DFT results

[harmonic transition-state theory on RPBE//rev-vdW-DF2] the reaction Ir(acac)(CO)2* → Ir(CH3C(O)CHC(CH2)O)(CO)2* + H* on Ir(100), acac: acetylacetonate (remark: it probably has a faster way to split): log10 kf(200 °C) in s⁻¹ = 6.1, log10 kf(300 °C) in s⁻¹ = 7.3, log10 kf(400 °C) in s⁻¹ = 8.1, log₁₀(k_−1/s⁻¹), reverse step, per site with θ = 1 for each reacting adsorbate, T = 300 °C = 0.9, log₁₀ of the surface reaction probability per collision from the gas phase at 300 °C = -2.7